DFT results

At the DFT-r2SCAN level, bcc Bi shows a bulk elastic modulus of 57 GPa. When Bi (R-3m) is measured, the bulk modulus is 31.5 GPa (300 K). According to DFT-r2SCAN, the (130) surface plane of zirconium nickel oxide (Zr3NiO) [Cmcm, no. 63] (nonmagnetic calculation) has a surface energy γ of 1.70 J/m². According to DFT-r2SCAN, CaTi2SnO6 [P21/m] (no spin) has a G-modulus of 75.6 GPa and an E of 198 GPa. At the r2SCAN+U level, cesium sodium iron oxide (CsNa2FeO3) [Cmcm, no. 63] shows a crystal density of 4.22 g/cm^3 and a formation energy ΔEcp relative to the most competing phases of 13 meV/atom. According to revTPSS, intermetallic MoPt [Pmma, no. 51] has a crystal density of 16.20 g/cm^3 and a density of states at the Fermi level of 0.78 per eV per atom. Measurements on MoPt (phase not stated) find a density of 15.7 g/cm³ (approximate). At the r2SCAN+rVV10 level, Si2Te [Cmcm, no. 63] shows a crystal density of 3.93 g/cm^3, a formation energy ΔEcp relative to the most competing phases of 53 meV/atom, an atomization energy per atom of 4.05 eV per atom and a density of states at the Fermi level of 0.08 per eV per atom. According to DFT-r2SCAN, CuAl3P2Se2 [P-4m2] has a crystal density of 3.59 g/cm^3, a formation energy ΔEcp relative to the most competing phases of 6 meV/atom and an atomization energy per atom of 4.06 eV per atom. According to DFT-HSE06, strontium magnesium phosphide (SrMg2P2) [P-3m1, no. 164] has a calculated minimum direct band gap of 2.99 eV. According to HSE06, with r2SCAN's spin-orbit correction, AgZn2GaS4 [I-4] (light: lamp, lifetime: 1, gap: HSE06, bands: semilocal) has a calculated band gap Eg in the photovoltaic cell of 2.48 eV. According to r2SCAN+U, zirconium vanadium oxide (ZrV3O9) [C2, no. 5] has a crystal density of 3.64 g/cm^3 and a formation energy ΔEcp relative to the most competing phases of 69 meV/atom. According to PBEsol+DMFT at 600 K with a fixed double counting, paramagnetic, zirconium titanium oxide (ZrTi2O) [Cmmm, no. 65] has an energy gap from paramagnetic DMFT of 0.0 eV, a mass enhancement m*/m from DFT+DMFT of 1.13, a Sommerfeld coefficient γ per formula unit from DMFT of 7.6 mJ/(mol K²), an equal-time local moment from DMFT of 1.589 μB and a DMFT local moment m_loc on long timescales of 0.11 μB. At the DFT-PBEsol level, β-AuTi3 [Pm-3n, no. 223] shows a net spin moment of 0.00 Bohr magnetons per atom. At the r2SCAN+rVV10 level, the (0001) surface plane of lead scandium nitride (PbSc3N2) [P6_3/mmc, no. 194] shows a surface energy γ of 1.88 J/m². At the spin-polarised G₀W₀@HSE06 (with r2SCAN+U's spin-orbit coupling added) level, As2S6VZn [C2, no. 5] shows a CBM spin splitting (G0W0+SOC, HSE06 starting point) of 0.00 eV, an Eg (HSE06+G0W0+SOC) of 1.67 eV and an E(lowest empty d) − E_CBM (G₀W₀/HSE06 + SOC) of 2.74 eV. At the DFT-r2SCAN level, scandium iron boride (ScFe3B2) [P6/mmm, no. 191] shows a crystal density of 6.06 g/cm^3, a formation energy ΔEcp relative to the most competing phases of 158 meV/atom, an atomization energy per atom of 5.36 eV per atom and a density of states at the Fermi level of 0.41 per eV per atom. At the DFT-r2SCAN level, the (10-10) surface of hexagonal CsMgCl3 [P63/mmc] shows a surface energy γ of 0.13 J/m². At the DFT-r2SCAN level, LaFe4Sb12 [Im-3] shows a crystal density of 7.84 g/cm^3, a formation energy ΔEcp relative to the most competing phases of 46 meV/atom, an atomization energy per atom of 3.26 eV per atom and a density of states at the Fermi level of 0.23 per eV per atom. According to DFT-r2SCAN, the (001) surface plane of titanium nitride (Ti4N) [C2/m, no. 12] has a surface energy γ of 2.53 J/m². At the an optimally tuned hybrid with spin-orbit coupling level, Sb2Se6SnTl2 [P-3, no. 147] shows a calculated bandgap of 1.12 eV. At the DFT-r2SCAN level, aluminum ruthenium oxide (AlRu2O6) [P321, no. 150] shows a crystal density of 6.11 g/cm^3, a formation energy ΔEcp relative to the most competing phases of 23 meV/atom, an atomization energy per atom of 5.39 eV per atom and a density of states at the Fermi level of 0.17 per eV per atom. At the DFT-r2SCAN level, rubidium tungsten bromide (Rb2WBr6) [Fm-3m, no. 225] shows a maximum local moment m_max of 1.30 μB and a saturation magnetization of 0.00 T. According to DFT-r2SCAN, the (10-11) surface of Nb2Co3Ga [P63/mmc] has a surface energy γ of 2.62 J/m². At the DFT-r2SCAN level, titanium aluminum oxide (Ti3Al2O) [P4_132, no. 213] shows a crystal density of 4.35 g/cm^3, a formation energy ΔEcp relative to the most competing phases of -48 meV/atom, an atomization energy per atom of 5.30 eV per atom and a density of states at the Fermi level of 0.37 per eV per atom. At the diffusion Monte Carlo on cohesion (with LDA's fixed nodes) level, lithium barium arsenide (Li4BaAs2) [R-3m, no. 166] shows a diffusion Monte Carlo cohesive energy of 3.03 eV per atom.